DFT results

K2(OH)Br (012) (space group P21/m, #11), H (out of KHBr) termination above O, K, KBr (out of KHBr) and KHBr by r2SCAN meta-GGA -> surface energy per unit area 0.27 J/m2
ScRuSi (10-10) (space group P-62m, #189), Sc termination above Si by r2SCAN meta-GGA -> surface energy per unit area 2.32 J/m2
Ba2SrB18 (113) (space group P4/mmm, #123), 9 B termination above Ba2Sr by r2SCAN meta-GGA -> surface energy per unit area 1.96 J/m2
ZrNb5 (110) (space group Cmmm, #65), a half-occupied layer of Zr termination above Nb by r2SCAN meta-GGA -> surface energy per unit area 2.25 J/m2
tetragonal Rh2MnSb (112), Rh2MnSb termination above Rh2MnSb by r2SCAN meta-GGA -> surface energy per unit area 1.15 J/m2
Fe3Co (010) (space group Cmcm, #63), Fe3Co termination above Fe3Co by r2SCAN meta-GGA -> surface energy per unit area 2.64 J/m2
BaIn (110) (space group Cmcm, #63), Ba termination above In, Ba and In by r2SCAN meta-GGA -> surface energy per unit area 0.56 J/m2
LiSrBO3 (100) (space group P21/c, #14), O termination above Li by r2SCAN meta-GGA -> surface energy per unit area 0.83 J/m2
crednerite (CuMnO2), (100) surface plane, O termination above CuMn by r²SCAN+U -> surface energy per unit area 0.43 J/m2
GdFeO3-type BiMnO3 (001), 2 O termination above O by r2SCAN meta-GGA -> surface energy per unit area 0.77 J/m2
GeF2 (120) (space group Pnma, #62), F termination above Ge by r²SCAN+rVV10 -> surface energy per unit area 0.29 J/m2
Sr3(BO3)As (0001) (space group P63/mmc, #194), a half-occupied layer of As termination above Sr by r2SCAN meta-GGA -> surface energy per unit area 1.19 J/m2
GdNi4P2 (100) (space group P42/mnm, #136), a half-occupied layer of Gd termination above Ni by r2SCAN meta-GGA -> surface energy per unit area 1.86 J/m2
C20H24N2O14Rb2 (001) (space group P-1, #2), H termination above HO2 by r²SCAN+rVV10 -> surface energy per unit area 0.27 J/m2
YPdGa2 (010) (space group Cmcm, #63), Pd termination above 2 Ga by r2SCAN meta-GGA -> surface energy per unit area 1.24 J/m2
Mg4Te3S (110) (space group Pmn21, #31), Te termination above Mg and Te by r²SCAN+rVV10 -> surface energy per unit area 0.48 J/m2
Zr4CO (space group P2/m), (100) surface, ending in 2 Zr over CO by r2SCAN meta-GGA -> surface energy per unit area 1.89 J/m2
Ag2SnTe3 (space group Cmc21), (110) surface, ending in AgSnTe2 over Ag2Te2 by r²SCAN+rVV10 -> surface energy per unit area 0.35 J/m2
LaTi2Ir2 (001) (space group I4/mmm, #139), a half-occupied layer of La termination above Ir by r2SCAN meta-GGA -> surface energy per unit area 1.65 J/m2
LiTaO2 (10-12) (space group P63/mmc, #194), O termination above Ta by r2SCAN meta-GGA -> surface energy per unit area 2.09 J/m2
Ca4BiPO (110) (space group I4mm, #107), a half-occupied layer of Ca termination above Ca2BiPO by r2SCAN meta-GGA -> surface energy per unit area 0.72 J/m2
BaPr2NiO5 (100) (space group Immm, #71), BaPr2NiO5 termination above BaPr2NiO5 by r²SCAN+U -> surface energy per unit area 1.26 J/m2
Y3GaS6 (110) (space group Cmc21, #36), S termination above Y by r2SCAN meta-GGA -> surface energy per unit area 0.63 J/m2
Pr3InO (111) (space group Pm-3m, #221), a half-occupied layer of O termination above Pr3In by r2SCAN meta-GGA -> surface energy per unit area 1.11 J/m2